{"formula": "NbW4Si3C8", "sg": "P3m1", "xc": "BLYP", "density of states within about 0.4 eV of the Fermi level [states/eV per atom]": 0.482}
{"formula": "Ti4Ru2NiAl9", "sg": "P4mm", "xc": "PBEsol", "density of states within about 0.4 eV of the Fermi level [states/eV per atom]": 0.693, "shear modulus (Hill average) [GPa]": 68.89, "Young's modulus (Hill average) [GPa]": 177.4, "elastic constant C11 [GPa]": 210.9, "elastic constant C12 [GPa]": 94.19, "elastic constant C13 [GPa]": 114.4}
{"formula": "CuInSe2", "sg": "C2/m", "case": "P2/m chemical order, 50% hetero-pairs", "xc": "vdW-DF-C09", "density of states within about 0.4 eV of the Fermi level [states/eV per atom]": 0.433}
{"formula": "MgCdCu3Ga", "sg": "P63mc", "xc": "PBEsol+D3", "density of states within about 0.4 eV of the Fermi level [states/eV per atom]": 0.200}
{"formula": "VIn3O6", "sg": "R3", "case": "treated as non-magnetic", "xc": "PBEsol", "remark": "doubtful: the average over energy may be far from the value at the Fermi level itself, and can even change the other way", "density of states within about 0.4 eV of the Fermi level [states/eV per atom]": 0.568}
{"formula": "BaAgNiAl5", "sg": "C2/m", "xc": "LDA", "density of states within about 0.4 eV of the Fermi level [states/eV per atom]": 0.326}
{"formula": "Sn", "sg": "Cmcm", "xc": "PBEsol", "density of states within about 0.4 eV of the Fermi level [states/eV per atom]": 0.485}
{"formula": "ordered Sr0.25Ca0.75HfSb2", "sg": "R-3m", "case": "P = 2 GPa", "xc": "r2SCAN", "density of states within about 0.4 eV of the Fermi level [states/eV per atom]": 0.192}